DFT results

BLYP predicts that the (100) facet of magnesium silicide in P4/nmm (4.1 Å thick film) has an electron work function of 2.33 eV.

HSE12s predicts that Co3Ni in Pmmn (remark: doubtful: the cells may be in different spin or electronic states, so their differences needn't come from the stated change) has a density of states within about 0.2 eV of the Fermi energy of 0.263 states/eV per atom, a spin polarization near EF of -22.10 % and a highest spin magnetic moment among all atomic sites of 2.225 μB.

DFT-r2SCAN predicts that a neutral Hf-site vacancy (VHf) (site 4 of 4) in NbHf₄CN₄ in R3m (30-atom simulation cell) has an average outward displacement of the defect's nearest neighbors of 0.080 angstrom and a maximum displacement of a host atom from its unrelaxed position of 0.091 angstrom.

DFT-HSE06 gives the (112̄0) facet of lutetium(III) telluride in R3̄ (3.7 Å thick film) a computed Eg (direct) of 1.754 eV.

DFT-PBEsol gives Fe₄ScLuC₄ in F222 a density of states within about 0.4 eV of the Fermi energy of 0.585 states/eV per atom.

PET-OMat-S (machine-learned potential) gives GeSi₃C in R3̄m a bulk modulus K of 88 GPa.

DFT-PBEsol predicts that Fe₂MoV₅ in I4/mmm has a density of states within about 0.4 eV of the Fermi energy of 0.806 states/eV per atom.

DFT-HSE06 gives CaPt2Ga2 in I4/mmm (remark: doubtful: it includes the strain energy of another functional's geometry) an E_form of -0.92 eV/atom.

vdW-DF-C09 predicts that the (010) facet of CdAuKS₂ in P2/c (16.0 Å thick film) has a surface energy of 0.73 J/m2.

mBEEF predicts that Ba3SrNb2O9 in P-3m1 has a computed largest gap near EF of 3.467 eV and a computed HOMO-LUMO energy gap ΔEHL of 3.467 eV.

DFT-r2SCAN gives the (110) facet of ordered Mg₀.₂₅Zn₀.₇₅O in Cmcm (11.0 Å thick film) a conduction band minimum below the vacuum level of 3.55 eV.

DFT-PBEsol predicts that the (010) facet of In₄BaSb₂ in C2/m (10.2 Å thick film) has a mean distance to the closest neighbouring atom of 2.991 angstrom, a slab thickness d between the centres of the outermost atoms of 8.420 angstrom and a minimum distance between any two atoms of 2.836 angstrom.

DFT-PBEsol predicts that a substitutional B impurity at the Al site (BAl) in copper aluminate in Fd3̄m (1 of 16 replaced) has a density of states within about 0.4 eV of the Fermi energy of 0.441 states/eV per atom, a spin polarization near EF of -70.92 %, a total spin moment per cell of 8 μB and a highest spin magnetic moment among all atomic sites of 0.673 μB.

DFT-PBEsol gives V₃NbO₈ in C2/m (remark: doubtful) an E_form of -2.36 eV/atom.

HSE12s gives the (110) facet of Pd₃Co in P4/mmm (3.8 Å thick film) (remark: doubtful) a spin polarization near EF of -31.61 %.

DFT-PBEsol predicts that a neutral S-site vacancy (VS) (site 1 of 3) in Sn₂K₂S₅ in C2/c (36-atom supercell, elemental reference states) has an E_form of 1.80 eV.

PET-OMat-S (machine-learned potential) predicts that a substitutional Ca impurity at the In site (CaIn) in CsCl-type InPd (1 of 16 replaced) has a ΔE_sub of -0.84 eV.

optB88-vdW predicts that a sheet of RhPoBr in C2/m (1 layer) has a cleavage energy Ecl of 0.39 J/m2.

PET-OMat-S (machine-learned potential) predicts that the (001) surface of Co8Ga in I4/mmm (3.5 Å film) has a surface energy of 2.33 J/m2.

DFT-PBEsol predicts that B substituting for N (site 4 of 4) in Nb5WC2N4 in P3m1 (1 in 16) has a density of states within about 0.4 eV of the Fermi energy of 0.349 states/eV per atom.

DFT-PBEsol gives a neutral Cl-site vacancy (VCl) in RhNiKCl₆ in P312 (27-atom supercell, elemental reference states) an E_form of 2.30 eV.

DFT-r2SCAN gives the (110) facet of Cr₄W in I4/m (9.2 Å thick film) a surface energy of 3.71 J/m2.

PBEsol+SOC gives Ti substituting for Zr in ZrPdTe4 in P-3m1 (1 in 4) a density of states within about 0.4 eV of the Fermi energy of 0.535 states/eV per atom.

SevenNet-0+D3(BJ) (machine-learned potential) gives ZnRbI₃ in C2/m an E_form of -1.26 eV/atom.

r2SCAN+rVV10 gives the (001) facet of manganese(II) hexafluorotitanate in Fm3̄m (15.8 Å thick film) a surface energy of 0.37 J/m2.

HSE06+D3(BJ) gives neutral interstitial Ti (Tiᵢ) in titanium monotelluride in P4/nmm (32-site supercell, μ_Te at the Te-rich limit) (remark: doubtful: it includes the strain energy of another functional's geometry) an E_form of 3.10 eV.

DFT-r2SCAN gives a neutral Ti vacancy (site 3 of 3) in Ti5C3P2 in R-3m (40-atom cell, from the pure elements) an E_form of 6.18 eV.

vdW-DF2 predicts that SnPdAg₂ in P6̄m2 has a density of states within about 0.4 eV of the Fermi energy of 0.492 states/eV per atom.

DFT-HSE06 gives PdNb₃ in Cmmm a density of states within about 0.2 eV of the Fermi energy of 0.674 states/eV per atom and a mean Fermi speed of 5.677 10⁵ m/s.

r2SCAN+D3(BJ)-ATM predicts that the (100) surface of Sr2ScO3F in P4/nmm (4.0 Å film) has a computed Eg (direct) of 3.889 eV.

DFT-HSE06 predicts that a (001)-oriented film of MgBaS₂ (around 9 Å in thickness, indices relative to the ordered structure's axes, outermost Ba exchanged for Pb) has a computed Eg (direct) of 2.519 eV.

DFT-HSE06 gives LaPt2PdSi2 in P-3m1 a computed VBM–CBM gap of 0.00 eV.